First-principles data

crystal & system & functional & remark & net Al growth per cycle at 400 °C [atoms/nm²] & net Ta growth per cycle at 400 °C [atoms/nm²] \\
\hline
Ta((CH$_{3}$)$_{3}$CN)(N(CH$_{3}$)$_{2}$)3/Al(CH$_{3}$)$_{3}$ thermal ALD process for Al$_{3}$Ta on Al-terminated Al$_{3}$Ta(110) & doses: 10 Pa for 2 s then 100 Pa for 10 s, with 5 s purges & a mean-field microkinetic model on rev-vdW-DF2 (worse than guessing on published processes) & this model missed its lab check; growth from the precursor alone may be false; the model has no sink for the precursor's carbon, so any that stays limits growth; the cycles deposit an excess of the co-reactant's metal, with solid C favoured; the co-reactant alone keeps depositing its own metal & 3.6 & 0.00 \\